Computed values

CuFeTa2 [P4/mmm, No. 123], on the lattice of Hf2FeCu / r2SCAN / electronic density of states near the Fermi level (within about 0.2 eV) 0.860 states/eV per atom / near-EF spin polarization 33.18 % / polycrystalline shear modulus in the Voigt-Reuss-Hill approximation 34.65 GPa / Young's modulus (Voigt–Reuss–Hill average) 95.75 GPa / elastic stiffness constant C11 187.2 GPa / elastic stiffness constant C12 108.6 GPa
CoPtPd2 [I-4m2] / MACE-MPA-0 (machine-learned potential) / elastic stiffness constant C44 101.2 GPa / Voigt-Reuss-Hill Poisson ratio ν_VRH 0.334 / polycrystalline longitudinal sound velocity 4.611 km/s / shear sound speed (polycrystalline) 2.302 km/s / Debye temperature from elastic constants 314.9 K